Simulation summary

single oxygen vacancy flanked by 2 N that substitute for 2 O, near the interface of amorphous HfO2 on amorphous In2O3, 1.0 Å into the a-HfO2 from interface 1 by HISS (remark: one site in one model; one charge is only metastable; involves a charge at which two N have bonded as N2 or its anion; the defect moves or rebonds away from this site; includes a wider rearrangement of the stack; an unsure charge correction; its depth differs with its charge; the same calculation in HSE06 missed its lab check) -> +5/+2 trap level above the valence band edge of amorphous In2O3 3.29 eV